DFT results

* NaLiTiF6 (sodium lithium titanium fluoride) (P312): mBEEF E_mix (ref. Li2TiF6 and Na2TiF6, both P-31m) 15.62 meV/atom